Calculated properties

compound	symmetry	case	theory	remark	result
rutile GeO2	P42/mnm	Y on Ge's site, charge -1	HSE06	-	Y–O distance to the 2 nearest O neighbors 2.10 angstrom; Y–O bond-stretching force constant (2 nearest O neighbours) 10.7 eV/Å²; Y–O distance (3rd to 6th nearest O atoms) 2.12 angstrom; k_stretch(Y–O) for the 3rd–6th nearest O 10.1 eV/Å²
copper	No. 225	interstitial H paired with Ag substituting for Cu, 108 atoms in the defect-free supercell	PBEsol on rescaled r2SCAN geometries	not checked against measurements	maximum binding energy among the configurations examined (attraction positive) 0.014 eV
3-atom Ag cluster on H-passivated Si(111) with one H per surface Si atom	-	without surface reaction	r2SCAN+rVV10	this method missed its lab check; the flat form isn't level	energy of the heaped or upright form less the flat-lying form -0.39 eV
an O vacancy with added 2 F near the interface of amorphous Al2O3 on amorphous InGaZnO4	-	0.2 Å into the amorphous InGaZnO4 from interface 1	HSE06	one site in one model; a metastable level; this method missed its lab check	Fermi level above the amorphous InGaZnO4 VBM at which charge states +2 and +1 have equal formation energy 1.68 eV; Fermi level above the amorphous InGaZnO4 VBM at which charge states +1 and 0 have equal formation energy 0.99 eV
Ru4 cluster adsorbed on monolayer WSe2	-	lowest-energy isomer identified, without surface reaction	HSE06+D3(BJ)//r2SCAN+rVV10	the same calculation in r2SCAN+rVV10 missed its lab check	cluster binding energy per atom vs. separated adatoms on the surface (positive = bound) 0.81 eV; mean adsorption energy per atom relative to free atoms (positive = exothermic) 2.96 eV
germanium	-	substitutional B atom, q = -1	PBEsol	from a small supercell, whose images affect the defect strongly	B–Ge distance to the 4 nearest Ge neighbors 2.16 angstrom
magnesium oxide	-	Cd-on-Mg substitution, neutral charge state	r2SCAN + T-matrix and Boltzmann transport	this method missed its lab check	n_defect for a 10% reduction in κ_L at 300 K 2.6e+19 per cm³; n_defect for a 50% reduction in κ_L at 300 K 4.5e+20 per cm³
polar orthorhombic (Pca21) HfO2 with Si on 6.25% of the cation sites	-	(001) epitaxial film, -3% biaxial strain, alloy modeled by one Hf30Si2O64 SQS, polarization reversal of 32 formula units along the lowest path found without constraints	PBEsol	not checked against measurements	switching barrier E_b 24.4 meV per formula unit
organosilicate glass (SiCOH) with two methyl groups to three Si (modelled as Si27C18O45H54)	-	reaction Si-CH3 + H2S → Si-SH + CH4 of one molecule with one Si-CH3 bond, at one 1.83 Å bond picked for a low transition state, with the attacked Si bonded to 3 O and 1 C, and the leaving C to 3 H and 1 Si at angles of 111°, 111° and 111° to the bond, in the product	r2SCAN+rVV10	the glass is a bond-switching model	Bader atomic charge Q of the attacked silicon centre 3.13 e; atoms-in-molecules (AIM) net charge of the molecule's sulfur -0.69 e
α-cristobalite SiO2(101) with 4.9 single silanols per nm²	-	adsorbed product of the step O-Hf(MeCp)2(OMe)* + H2O → O-Hf(MeCp)(OH)(OMe)* + MeCpH (earlier: Hf(MeCp)2Me(OMe) binds at O-H and loses Me as CH4), coverage 0.61 per nm²	r2SCAN on r2SCAN+rVV10 geometries	the product may have lower forms	vacuum-level shift upon adsorption (vs. the adsorbate-free surface) -0.66 eV
CaZn2Al2	No. 139	-	r2SCAN + Boltzmann transport	this method missed its lab check	electron mean free path λ along a at 295 K, from the ρλ product and the phonon-limited resistivity 14.6 nm; electron mean free path in the c direction at 295 K, as the ρλ product over the electron-phonon resistivity 12.0 nm; a-axis electron mean free path at 295 K (current-weighted average) 15.8 nm; λ_e along c (current-weighted, T = 295 K) 12.6 nm
amorphous In-Ga-Zn-O (In:Ga:Zn = 2:2:1)	-	O atom (bonded to 1 In, 1 Ga and 1 Zn; 2.65 Å from the defect) at interstitial H (charge -1; as H on metal; nearest metals In at 1.9 Å, In at 2.0 Å, In at 2.2 Å, Zn at 2.9 Å and Ga at 3.2 Å)	r2SCAN	such values missed their lab check; a learned potential made the glass; usually not the lowest form at this charge	NQCC C_Q for ¹⁷O 5.94 MHz; η_Q 0.70
monoclinic HfO2	P21/c	Al on Hf's site next to interstitial H, charge 0	r2SCAN	-	Bader effective charge of an individual O atom at a distance of 1.3 Å from the defect center -1.40 e; Bader effective charge of an individual O atom at a distance of 1.6 Å from the defect center -1.40 e; average Bader charge of 2 O atoms 2.3 Å from the defect center -1.40 e; Bader effective charge of an individual O atom at a distance of 2.7 Å from the defect center -1.44 e; Bader effective charge of an individual O atom at a distance of 2.8 Å from the defect center -1.30 e; Bader effective charge of an individual O atom at a distance of 2.9 Å from the defect center -1.43 e
interstitial H in non-crystalline InGaZnO4	-	N = 168 atoms, sample 6, E_F − E_CBM = 0, with respect to ½H2	HISS	a learned potential made the glass; not checked against measurements	site-minimum formation energy, charge +1 -0.70 eV; E_form at the most stable site (q = -1, hydride only for q = -1) 0.52 eV; formation energy of the charge -1 defect at its most stable site as an OH group with two electrons trapped alongside 0.17 eV
gas-phase reaction GaMe2(CH2Ph) → GaMe2 + CH2Ph	-	-	a collision-limit estimate on CCSD(T)//PBE0-D3(BJ)	not checked against measurements	log10 of the upper-bound first-order rate constant (s⁻¹) in the high-pressure limit at 200 °C -11.0; log10 of the upper-bound first-order rate constant (s⁻¹) in the high-pressure limit at 300 °C -5.7; log10 of the upper-bound first-order rate constant (s⁻¹) in the high-pressure limit at 400 °C -1.9
sphalerite-type Al0.75Sc0.25N with 6.25% Zn occupancy of the cation sites and a compensating vacancy fraction of 2.08% on the N sites	-	no applied stress, one SQS realization with cell contents Al33Sc12Zn3N47	LDA	not checked against measurements	cell parameter a 4.464 angstrom
breakup of the free negative ion Ir(O)H⁻ into IrO and H⁻ fragments	-	-	ωB97M-V//ωB97X-D3(BJ)	not checked against measurements; a ground state's spin is unsure	E_diss at 0 K 4.28 eV
atomic Cl adsorbed on bare IrO2(110)	-	coverage 0.83 per nm²	rev-vdW-DF2	the thin slab distorts	shortest Cl(adsorbate)-Ir(surface) bond length 2.27 angstrom
molybdenum	-	substitutional Cr atom	RPBE	the same calculation in PBEsol missed its lab check	relaxation volume -3.7 Å³; slope of the defect formation energy versus biaxial strain in the (110) plane (tensile positive) 63 meV/%; formation energy change per unit tensile strain under [100] uniaxial stress 28 meV/%
gaseous HNEt2	-	name: diethylamine	binary-encounter-Bethe (BEB) theory on Hartree-Fock orbitals with an ωB97M-V threshold	not checked against measurements	k_ion (Maxwellian electrons, k_BT = 2 eV) 3.1e-16 m³/s; k_ion (Maxwellian electrons, k_BT = 3 eV) 2.3e-15 m³/s; k_ion (Maxwellian electrons, k_BT = 5 eV) 1.6e-14 m³/s; k_ion (Maxwellian electrons, k_BT = 10 eV) 8.6e-14 m³/s
the gas-phase dissociative electron attachment e⁻ + BMeCl → BCl⁻ + CH3	-	-	B2GP-PLYP-D3(BJ)//ωB97X-D3(BJ)	not checked against measurements	0 K thermochemical threshold energy 2.89 eV
gas-phase ion-pair formation e⁻ + WOF4(NHMe2) → WOF4⁻ + HNMe2⁺ + e⁻	-	-	PBE0-D3(BJ)//ωB97X-D3(BJ)	not checked against measurements	0 K thermochemical threshold energy 6.91 eV
electron-attachment-induced H2O loss from gas-phase BCl3(OH2) giving BCl3⁻	-	-	B2GP-PLYP-D3(BJ)//ωB97X-D3(BJ)	not checked against measurements	0 K thermochemical threshold energy -0.30 eV
β-Si3N4	P63/m	B on Si's site next to O on N's site, charge -1, spin 1/2, on the N site with 3 Si at a mean 1.74 Å, about C1 symmetry, nucleus: O with 2 Si at 1.63 to 1.64 Å, part of the defect, 2.71 Å from the atom with the most spin	PBEsol on HSE06 geometries	this charge is never the stable one	¹⁷O isotropic hyperfine coupling constant -8.05 MHz; uniaxial hyperfine constant b of the oxygen-17 nucleus (A∥ = a + 2b) -0.45 MHz; C_Q(¹⁷O) -5.01 MHz; N↑ − N↓ in the atom's Voronoi cell 0.007 electrons
interstitial H in amorphous In-Ga-Zn oxide (In:Ga:Zn = 3:1:2)	-	168-atom sample no. 7	HSE06	a learned potential made the glass; not checked against measurements; the RPA puts such levels lower in energy	level depth E_C − ε(+1/-1) with each charge at its own most stable site (charge -1 limited to the hydride form) -0.90 eV; energy separation E_C − E_T for the +1/-1 transition between the lowest-energy sites of the two charge states -0.65 eV
IrH2 + Cl⁺ dissociation channel of isolated IrH2Cl⁺	-	-	ωB97M-V//ωB97X-D3(BJ)	not checked against measurements	E_diss at 0 K 7.29 eV
Rh2Si	No. 62	(101) surface, outer planes as cut: Rh/Si/Rh/Rh at depths of 0.0/0.4/0.6/0.8 Å, axes: 5.5 × 3.9 × 7.4 Å	optB88-vdW//rev-vdW-DF2	not checked against measurements	work function 5.01 eV
Sc-substituted AlN in the zinc blende structure, with a Sc cation site fraction of 41.7%	-	no applied stress, one SQS realization with cell contents Al28Sc20N48	r2SCAN+rVV10	not checked against measurements	E − E_wz 42.3 meV per formula unit
molybdenum disilicide	No. 139	Ag_i migration	RPBE on r2SCAN geometries	not checked against measurements	in-plane migration barrier, (001) plane 2.38 eV; migration energy for three-dimensional diffusion 3.02 eV
gaseous Ti(NH2)(NMe2)2⁻	-	triplet, anion of: amidobis(dimethylamido)titanium	ωB97X-D3(BJ)	a ground state's spin is unsure; the ion is at best metastable	Ti Hirshfeld charge 0.14 e; amido ligand charge (Hirshfeld) -0.33 e; lowest Hirshfeld charge on a single dimethylamido ligand -0.42 e; maximum dimethylamido ligand charge (Hirshfeld) -0.38 e; unpaired spin population on titanium from Hirshfeld analysis 1.79; Hirshfeld spin density on the amido ligand 0.04
otherwise hydrogen-covered Si0.5Ge0.5(001)-(2×1) surface, epitaxially strained to the Si lattice parameter (−2.0%)	-	reaction SiH2Cl2(g) → SiH2Cl* + Cl* (dissociative adsorption) at the two atoms of one dimer (bare Ge and bare Ge), 2.36 nm² simulation cell	HSE06-D3(BJ)//r2SCAN+rVV10	r2SCAN+rVV10 missed its lab check on barriers; one random arrangement of the alloy	activation energy with respect to the adsorbed reactant 0.44 eV; E_TS relative to separated reactants -0.15 eV; reverse reaction barrier 1.61 eV; E_a,overall (largest energy increase from any state to a later one) 0.44 eV
gaseous SnCl(NCMe)	-	name: (acetonitrile)chlorotin	ωB97M-V//ωB97X-D3(BJ)	not checked against measurements	adiabatic ionisation energy 5.89 eV